Calculated properties

r²SCAN ΔSCF gives Al substituting for La neighboring Zr substituting for La in A-lanthanum oxide (charge -1, atom: O with 1 Al at 1.77 Å, 1 Zr at 2.38 Å and 2 La at 2.48 to 2.49 Å, 1.8 Å from the defect) (remark: such values missed their lab check) an O 1s core-level shift relative to the same site in the perfect crystal of 0.44 eV, an O 1s BE shift referenced to the mean over O sites in the pristine host of 0.57 eV, an initial-state contribution to the O 1s core-level shift relative to the same site in the perfect crystal of 0.17 eV and a final-state contribution to the O 1s core-level shift relative to the same site in the perfect crystal of 0.27 eV.

PBEsol ΔSCF on r²SCAN geometries predicts that Hf substituting for Zr neighboring an O self-interstitial in baddeleyite (zirconia) (charge +2, atom: O with 2 O at 1.47 to 1.50 Å and 2 Zr at 2.29 to 2.60 Å, part of the defect) (remark: such values missed their lab check; less sure, as charge may have moved towards the hole) has an O 1s BE shift referenced to the mean over O sites in the pristine host of 5.32 eV.

r²SCAN ΔSCF predicts that an O atom (neighbours Zn at 1.97 Å (which has 3 O), In at 2.15 Å (6 O), In at 2.15 Å (6 O), In at 2.31 Å (6 O); 2.7 Å from the defect) at interstitial H (charge -1; as H on metal; nearest metals Zn at 1.7 Å, In at 2.1 Å, In at 2.2 Å, In at 3.0 Å and In at 3.0 Å) in amorphous indium-zinc oxide (2:1 In:Zn) (remark: not checked against measurements; a learned potential made the glass; usually not the lowest form at this charge; without the cell's charged background, about 0.2 eV higher per unit of positive charge) has an O 1s BE shift vs. mean O BE of the defect-free film of -0.11 eV.

HSE06 ΔSCF on r²SCAN+rVV10 geometries gives an O atom (bonded to H and C; donating an H bond to O) of intact adsorbed acetic acid on hydroxyl-terminated monoclinic HfO2 (-111) (terminal OH: 2.3 nm⁻², bridging OH: 2.3 nm⁻², H2O: 2.3 nm⁻²) (adsorbed at a surface density of 0.76 × 10¹⁴ per cm²) (remark: not checked against measurements; at best metastable, as a reacted form is lower) a change in oxygen 1s binding energy from that of oxygen bonded to hydrogen and carbon in AcOH vapor of -2.06 eV.